Calculated properties

* Mg5B6O14 [P-1]: r²SCAN fully quasi-harmonic mean linear thermal expansivity at T = 300 K computed with r2SCAN 10.1 ppm/°C, degree of cancellation of the positive thermal expansivity contribution by negative-γ phonon modes at T = 300 K (r2SCAN meta-GGA) 0.0 %